Simulation summary

Compound & Case & Theory & Remark & Log10 of the equilibrium constant at 25 °C & Standard Gibbs energy of reaction at 25 °C [kJ/mol] \\
\hline
reaction [TiO(OH)$_4$]²⁻ + C$_6$H$_5$NO$_2$ ⇌ [TiO(C$_6$H$_4$NO$_2$)(OH)$_3$]²⁻ + H$_2$O in aqueous solution & ligand, in any protonation state: picolinate & ωB97M-V/SMD//B3LYP-D4 with no outer waters & not checked against measurements, and ωB97M-V/SMD's mean absolute error on binding constants is 9.3 log units & 8.9 & -51.0 \\